First-principles data

rev-vdW-DF2//r2SCAN+rVV10 run on Si(nPr)Cl3 adsorbed on Si(100)-(2×1), with one OH and one H on each dimer, and every OH on the same side of the row, coverage 0.85 per nm², intact (remark: not checked against measurements) finished: adsorption energy (negative if bound) = -0.47 eV
RPBE-D3//r2SCAN+rVV10 run on (2,4-dimethylpentadienyl)(ethylcyclopentadienyl)ruthenium adsorbed on dried amorphous SiO2, with strained, exposed Si and 1.4 free OH per nm², associative (non-dissociative) adsorption at 0.69 nm⁻² (remark: the same calculation in r2SCAN+rVV10 missed its lab check; one small patch, and a learned potential made the glass; the surface is metastable, as it has a lower form) finished: adsorption energy (negative if bound) = -0.96 eV